{"compound": "amorphous SiO2 with 4.1 OH per 100 Å² of surface", "system": "bis(tert-butylimido)bis(dimethylamido)molybdenum adsorbed on a full inhibitor layer of bis(dimethylamino)dimethylsilane (bound by SiMe2(NMe2)2 + H* → SiC4H12N* + C2H7N; 2.1 per nm²), lateral cell area: 1.45 nm²", "method": "r²SCAN+rVV10", "remark": "one patch of a glass that a learned potential made; the slab has a lower form", "minimum C(molecule)–H(inhibitor) distance [angstrom]": 2.69, "elevation of the precursor's Mo above the highest non-hydrogen atom of the undisturbed layer [angstrom]": 2.2, "total Bader charge of the adsorbed molecule [e]": 0.01}
{"compound": "bare Mo(110)", "system": "Mo(CO)6 adsorbed on a full inhibitor layer of butanoic acid (bound by nPrCOOH → C4H7O* + O* + ½ H2; 3.9 per nm²), 1.54 nm² cell", "method": "r²SCAN+rVV10", "minimum C(molecule)–H(inhibitor) distance [angstrom]": 2.69, "elevation of the precursor's Mo above the highest non-hydrogen atom of the undisturbed layer [angstrom]": 2.0, "total Bader charge of the adsorbed molecule [e]": -0.02}